Simulation summary

formula; system; method; remark; result
second intermediate in the aqueous cleavage of the Si-O bond of Si(OSiH3)2(CH3)-OSiH3 (a cluster model of a low-k organosilicate) by water (helped by F⁻); "3 further explicit waters, etchant at 1 mol/L, associative path; at this point: adduct"; ωB97M-V/SMD//B3LYP-D4; -; "Si(central)–O(leaving) Wiberg index 0.40; partial charge on the central Si from IAO population analysis 1.75 e; charge of the departing O atom in the intrinsic atomic orbital basis -0.95 e"
amorphous Al2O3 on amorphous In3GaZn2O8; "Ga atom (bonded to 4 O at 1.78 to 1.92 Å; 2.6 Å from the defect's centre; 0.9 Å into the amorphous In3GaZn2O8 from the interface) at an O vacancy with added H (charge +3; 0.9 Å into the amorphous In3GaZn2O8 from the interface) in a stack"; PBEsol ΔSCF on HSE06 geometries; "atoms' shifts narrowly missed their lab check; one small model of the interface; includes a wider rearrangement of the stack; atoms move off their sites; the passivant doesn't stay bonded at the defect"; "Ga 2p core-level shift with respect to the mean binding energy in the interior of a-In₃GaZn₂O₈ without the defect 0.44 eV; initial-state part of ΔE_B(Ga 2p) w.r.t. the mean E_B of interior sites in amorphous In₃GaZn₂O₈ with the defect absent 0.37 eV; ΔBE(Ga 2p), final-state component, w.r.t. avg. BE inside defect-free a-In₃GaZn₂O₈ 0.07 eV"